DFT results

Calculations on a cubic ZrN(100)/tetragonal FeNi(001) junction, lattice match 3 with r²SCAN+rVV10 yield a work of separation of 2.87 J/m2, a minimum distance across the interface d_min of 2.02 Å and a contact potential of -2.36 eV.

Calculations on P-3m1 MgCl2(0001) on P-3m1 CaMg2N2(0001) with r²SCAN+rVV10 with HSE06 band edges yield a ΔEv (MgCl2 relative to CaMg2N2) of -5.99 eV and a ΔEc (MgCl2 relative to CaMg2N2) of -2.29 eV.

Calculations on R-3m Bi2Se3(0001) on R-3 ZnGeO3(0001) with r²SCAN+rVV10 yield a work of separation of 0.418 J/m2, a minimum distance across the interface d_min of 2.78 Å and a dipole potential step across the interface of -0.643 eV.

Calculations on a cubic Al(111)/trigonal SiO2(01-11) junction with r²SCAN+rVV10 yield a minimum distance across the interface d_min of 1.74 Å and a dipole potential step across the interface of -1.12 eV.

With r²SCAN+rVV10 with HSE06 band edges, we obtain for cubic CaSe(100) contacted by rhombohedral Bi(01-12) (remark: this method failed a lab check: a barrier's change between two metals on one substrate) an electron injection barrier of 1.52 eV and a hole injection barrier of 1.32 eV.

With r²SCAN+rVV10, we obtain for a cubic K(110)/monoclinic Y2Si2O7(110) junction (remark: this method failed a lab check: work of separation) a work of separation of 0.437 J/m2.

With r²SCAN, we obtain for HfGa5AcLa4SrO18 (space group P3, no. 143) a lattice mismatch strain on GaN(0001) (best symmetry-preserving match) of 1.3 %, a minimum coincidence cell area A_min on GaN(0001) for misfit up to 2% of 26 Å², a misfit strain for the best simple symmetry-preserving match to GaN(0001) of 1.3 % and a lattice mismatch strain with the GaN(0001) substrate at the best simple match of 1.3 %.

Calculations on a cubic TlCl(110)/hexagonal YCuO2(10-10) junction with r²SCAN+rVV10 yield a work of separation of 0.592 J/m2, a minimum distance across the interface d_min of 2.51 Å and a dipole potential step across the interface of -0.348 eV.

Calculations on A15 Mo3Si (space group Pm-3n) with r²SCAN yield a heat of formation of -0.3 eV/atom. Experiment gives it a formation enthalpy of -116.4 kJ/mol (cubic).

Calculations on the trigonal MgBr2(0001)/trigonal Sm2O2S(0001) heterointerface with r²SCAN+rVV10 with HSE06 band edges (remark: 4f levels left out) yield a ΔEv (MgBr2 relative to Sm2O2S) of -2.63 eV and a ΔEc (MgBr2 relative to Sm2O2S) of -1.10 eV.

With r²SCAN, we obtain for a Ta contact to In2AsP(001) an interfacial energy per unit area (γ_int) of -0.500 J/m2.

Calculations on BeHf6Ge2 (space group P-62m, no. 189) (partner: sapphire(0001)) with r²SCAN yield a Wad on α-Al2O3(0001) (r2SCAN) of 1.80 J/m2 and a Wad/W_coh on α-Al2O3(0001) (r2SCAN) of 0.45.

Calculations on a hexagonal MoTe2(0001)/orthorhombic PbBr2(001) junction with r²SCAN+rVV10 yield a work of separation of 0.255 J/m2, a minimum distance across the interface d_min of 3.58 Å and a dipole potential step across the interface of -0.00829 eV.

Calculations on an orthorhombic CaSnO3(100)/orthorhombic YScO3(001) junction, lattice match 4 with r²SCAN+rVV10 yield a work of separation of 3.15 J/m2, a minimum distance across the interface d_min of 2.07 Å and a dipole potential step across the interface of 0.266 eV.

Calculations on Fm-3m LiCl(100) on R-3m NaErS2(10-14) with r²SCAN+rVV10 with HSE06 band edges (remark: 4f levels left out) yield a ΔEv (LiCl relative to NaErS2) of -2.38 eV and a ΔEc (LiCl relative to NaErS2) of 2.38 eV.

Calculations on Pm-3m HoRh(110) on P42/mnm ZnF2(110) with r²SCAN+rVV10 yield a minimum distance across the interface d_min of 2.31 Å and a dipole potential step across the interface of -1.35 eV.